| crystal | space group | system | functional | remark | result |
|---|---|---|---|---|---|
| Ag_Si in NiSi(111) (Ni/Si-terminated, site depth 4.9 Å) | - | axes chosen so that b < a < c | BEEF-vdW on rescaled rev-vdW-DF2 geometries | the same calculation in rev-vdW-DF2 missed its lab check on pure metals | reaction energy ΔE for host + Ag(s) → Ag-substituted host + Si(s) 1.84 eV |
| pristine (101) facet of anatase TiO2 | - | surface Ti atom (bonded to 7 O; 1.4 Å below the adsorbate-free surface's top heavy atom) beside reacted F2 (split into 2 × F (on Ti)), coverage 0.86 × 10¹⁴ cm⁻² | r²SCAN ΔSCF on r²SCAN+rVV10 geometries | its lab check passed, but had no case like this; its calibration, in a metal, may not carry over; other products may be lower; less sure for a transition metal in a compound | Ti 2p3/2 BE (vs. E_vac of the adsorbate-free surface, one-point calibration to experiment) 463.53 eV |
| Mo(C6H6)* dissociation into Mo* and C6H6* on O-precovered Mo(110) (10.7 O/nm²) | - | surface cell area 1.12 nm² | rev-vdW-DF2 | this method missed its lab check on clean surfaces' barriers; the layer has a lower arrangement that the search missed; only an estimate, as no saddle converged | activation energy (Ea) relative to the adsorbed reactant state 2.20 eV |
| process CF2I2(g) + e⁻ → CFI2(g) + F⁺(g) + 2e⁻ | - | - | B2GP-PLYP-D3(BJ)//ωB97X-D3(BJ) | this method's mean absolute error is over its lab check's limit | thermodynamic threshold energy at 0 K 21.98 eV |
| monoclinic zirconia | - | interstitial H atom adjacent to O-site F, charge +1, spin 1/2, on the O site with 3 Zr at a mean 2.09 Å, about C1 symmetry, nucleus: Zr with 7 O at 2.07 to 2.31 Å, 3.31 Å from the atom with the most spin | DD-PBE0 on HSE06 geometries | this charge is never the stable one | site spin magnetisation (Voronoi-cell integration) 0.056 electrons |
| methylated amorphous SiO2 (a model of SiOCH), with 2.8 Si-CH3 and 1.4 OH per nm² | - | MoO2Cl2 adsorbed on a full inhibitor layer of trimethoxy(propyl)silane (bound by Si(nPr)(OMe)3 + H* → SiC5H13O2* + CH4O; 0.7 per nm²), 1.45 nm² cell | HSE06-D3(BJ)//r²SCAN+rVV10 | not checked against measurements; one patch of a glass that a learned potential made; the slab may have a lower form | molecular E_ads, negative for exothermic adsorption -0.55 eV |
| bare Ru(0001) surface | - | Ru atom (in C5H5Ru; bonded to 5 C, and to 3 Ru of the surface) of the adsorbed product of the step RuCp2 → Ru(C5H5)* + C5H5*, coverage 0.99 × 10¹⁴ cm⁻² | RPBE ΔSCF on r²SCAN+rVV10 geometries | its lab check passed, but had no case like this; the product may have lower forms; less sure for a transition metal in a compound | Ru 3d5/2 BE (vs. EF, one-point calibration to experiment) 279.79 eV; Ru 3d5/2 core-level shift with respect to the substrate line -0.21 eV |
| isolated Mo adatom on Cu(111) with 25% Ta in the top layer | - | - | transition-state theory on r²SCAN+rVV10 | not checked against measurements; the adatom is metastable, as it's lower once it enters or rearranges the surface; the adatom is partly embedded, or the surface buckles under it; functionals disagree on its spin; the added element's arrangement is assumed; the prefactor is assumed, and may be tenfold off | kex per path, adatom ↔ surface atom (T = 25 °C) 180 s⁻¹; kex per path, adatom ↔ surface atom (T = 100 °C) 29000 s⁻¹; kex per path, adatom ↔ surface atom (T = 250 °C) 1.1e+07 s⁻¹; kex per path, adatom ↔ surface atom (T = 400 °C) 3e+08 s⁻¹ |
| first intermediate in the aqueous cleavage of the Si-C bond of Si(CH3)2(OH)-CH3 (a cluster model of a low-k organosilicate) by acid hydrolysis with H3O⁺ | - | 3 further explicit waters, etchant at 1 mol/L, dissociative path; at this point: with the bond broken and nothing in its place | ωB97M-V/SMD//B3LYP-D4 | - | Wiberg bond order between the central Si and the leaving C 0.07; IAO charge on the central Si atom 1.73 e; IAO-derived partial atomic charge on the C being displaced -0.66 e |
| gas-phase dissociative electron attachment e⁻ + Mg(NH2)(OiPr) → Mg(OiPr) + NH2⁻ | - | - | PBE0-D3(BJ)//ωB97X-D3(BJ) | not checked against measurements | thermodynamic threshold energy at 0 K 2.78 eV |
| conversion of adsorbed RhCl(CO)2 and adsorbed oxygen into adsorbed RhCl(CO) and adsorbed CO2 on Rh(211) | - | - | optB88-vdW//rev-vdW-DF2 | the same calculation in rev-vdW-DF2 missed its lab check; the saddle is only one stage's, and another may be higher; DFT didn't follow the whole path | reaction barrier referenced to the separately adsorbed reactants 1.16 eV |
| monoclinic HfO2 | P21/c | Ta on Hf's site, in its lowest form at each charge | HSE06 | not checked against measurements | relaxation volume in charge state 0 -1.6 Å^3 |
| indium phosphide (InP) | - | P vacancy, spin state with total moment 1 μB for defect charge +2 and 0 μB for defect charge +1 | r2SCAN | one charge is never the lowest (negative U); one charge would lose its carrier to a band; such energies were too low in their lab check | vertical transition energy for radiative electron capture, initial charge state +2 0.62 eV; Franck-Condon photoionization energy for hole release from charge +2 0.41 eV |
| IGZO (InGaZnO4) | P2/m, monoclinic | Ga-site Si adjacent to Zn-site Li, Ga and Zn ordered in rows, charge +1, spin 1/2, about C1 symmetry, nucleus: In with 6 O at 2.15 to 2.25 Å, 3.11 Å from the atom with the most spin | HSE06 | - | quadrupolar coupling constant CQ of ¹¹⁵In 200 MHz; asymmetry parameter η 0.54; site spin magnetisation (Voronoi-cell integration) -0.003 electrons; l = 0 projected spin population in the atom's PAW sphere -0.001 electrons; integrated p spin density inside the atomic PAW sphere -0.002 electrons |
| gaseous AlBrI | - | name: bromoiodoaluminium | binary-encounter-Bethe (BEB) theory on Hartree-Fock orbitals with an ωB97M-V threshold | not checked against measurements | total electron impact ionisation cross-section at 70 eV 12.1 Å²; total electron impact ionisation cross-section at 100 eV 11.1 Å²; total electron impact ionisation cross-section at 200 eV 7.97 Å²; total electron impact ionisation cross-section at 500 eV 4.34 Å²; total electron impact ionisation cross-section at 1000 eV 2.55 Å² |
| the aqueous cleavage of the Si-C bond of Si(CH2SiH3)2F-CH2SiH3 (a cluster model of SiC or SiCO) by HF | - | 3 further explicit waters, etchant at 1 mol/L, associative path | PBE0-D3(BJ)/SMD//B3LYP-D4 | this method missed its lab check; the change with temperature is unreliable | log10 of the pseudo-first-order Eyring rate constant per bond in s⁻¹ at 80 °C and 1 mol/L etchant -12.9 |
| O vacancy filled by one H in amorphous In-Ga-Zn oxide, In:Ga:Zn atomic ratio 2:1:3 | - | sample size 19 (sites that can act as electron traps), Fermi level at EC | HSE06 | a learned potential made the glass; not checked against measurements | percentage of sites whose stable charge state is +1 100 % |
| Al(CH3) adsorbed on Al/Ni-terminated NiAl(110) precovered with 12.8 Al per nm² | - | 0.94 nm² cell | rev-vdW-DF2 | - | minimum Al-Al bond length between adsorbate and surface 2.81 angstrom; r(Al–C) within the adsorbate 1.98 angstrom; r(C–H) within the adsorbate 1.10 angstrom |
| silicon (Si) | - | interstitial Mn atom adjacent to a substitutional B atom, charge 0, spin 2, about Cs symmetry, nucleus: Si with 4 Si at 2.35 to 2.46 Å and 1 Mn at 2.46 Å, 2.46 Å from the atom with the most spin, mean of 2 alike | r²SCAN on HSE06 geometries | the isotropic part lacks core polarization | isotropic part of the ²⁹Si hyperfine tensor 1.89 MHz; b(²⁹Si) (A∥ = a + 2b) 1.68 MHz |
| wurtzite GaN containing 33.3 at.% yttrium relative to total cations | - | uniform switching path through layered-hexagonal, (0001) film, ε_biax = +2%, one quasirandom Ga32Y16N48 cell | r²SCAN+rVV10 | not checked against measurements | polarization reversal barrier 253.4 meV per formula unit; E_reversed − E_initial (dopants fixed in place) -0.3 meV per formula unit |
| cobalt disilicide (CoSi2) | Fm-3m, cubic | cubic fluorite, shear plane (111), shear direction [-1-12], all other σij = 0 | PBEsol | past the first instability in r2SCAN | shear force per unit deformed area at 35% shear strain 17.7 GPa; shear force per unit deformed area at 36.8% shear strain 17.6 GPa; shear force per unit deformed area at 38.5% shear strain 12.9 GPa |
| gas-phase electron-impact dissociative ionization e + NbOBr2 → NbOBr⁺ + Br + 2e | - | - | r²SCAN-D4//ωB97X-D3(BJ) | not checked against measurements | thermodynamic threshold energy at 0 K 12.06 eV |
| a-Ta3N5 | - | one H2O molecule, lowest-energy interstitial site of one cell, centre 2.36 Å from the nearest pristine host atom, shortest contact with the host H···N 1.85 Å | r²SCAN on r²SCAN+rVV10 geometries | not checked against measurements; a learned potential made the glass; bonds of the glass change; for the intact gas, which may also react with the glass | energy of solution from the gas phase (negative if energetically favourable) -0.31 eV |
| reaction RuCl2(CO)(g) + e⁻ → RuCl2⁻(g) + CO(g) | - | - | B2GP-PLYP-D3(BJ)//ωB97X-D3(BJ) | not checked against measurements | thermodynamic threshold energy at 0 K -1.29 eV |